## orthorhombic TiSe (titanium monoselenide) (Pnma, orthorhombic), (001) facet, thickness t = 12.3 Å
DFT-PBEsol results
avg. NN distance rNN: 2.504 Å
film thickness measured between the outermost atomic centers: 11.25 Å
minimum interatomic distance: 2.441 Å

## rhombohedral Sr2N (strontium subnitride) (R-3m, rhombohedral), (11-20) facet, thickness t = 5.7 Å
DFT-PBEsol results
work function φ: 2.32 eV

## monoclinic N8TeWZn6 (Pm, monoclinic), C_{N} (site 3 of 6), 6.25% C-doped
DFT-r2SCAN results
total spin moment ms of the cell: 0.997 Bohr magnetons
largest on-site spin moment: 0.294 Bohr magnetons

## Ba3Mn2O8 (R-3m), Cr substituting for Mn, 1 in 4
DFT-PBEsol results
calculated maximum gap around the Fermi energy: 1.429 eV
calculated electronic gap between occupied and empty levels: 0.000 eV

## wurtzite magnesium selenide(10-10) surface (P63mc, hexagonal), thickness t = 7.3 Å
DFT-PBEsol results
γ_surf: 0.45 J/m²

## trigonal MnSb2Si(11-20) surface (P3m1, trigonal), thickness t = 4.0 Å
DFT-PBEsol results
work function φ: 4.64 eV

## orthorhombic NiPt5Si3(010) surface (Amm2, orthorhombic), thickness t = 5.6 Å
DFT-PBE results
work function φ: 5.26 eV

## tetragonal B2NP (P-4m2, tetragonal), Se_{P}, on 1 of 8 sublattice sites
DFT-PBEsol results
remark: doubtful
total spin moment ms of the cell: 0.001 Bohr magnetons
largest on-site spin moment: 0.000 Bohr magnetons

## Ga3PAsSb (P3m1)
revPBE results
average DOS within approximately ±0.4 eV of the Fermi level: 0.035 states/eV per atom

## tetragonal CoSn2 (cobalt distannide) (I4/mcm, tetragonal), (101) facet, thickness t = 8.3 Å
DFT-PBE results
average DOS within approximately ±0.2 eV of the Fermi level: 0.740 states/eV per atom

## orthorhombic AlGaSrTe4 (I222, orthorhombic), Cs_{Sr}, on 1 of 4 sublattice sites
RPBE results
remark: doubtful: it includes the strain energy of another functional's geometry
substitution energy E_sub: 1.89 eV

## Pb2SeTe (C2/m), (100) surface, 21.7 Å film
MACE-MPA-0 (machine-learned potential) results
γ_surf: 0.24 J/m²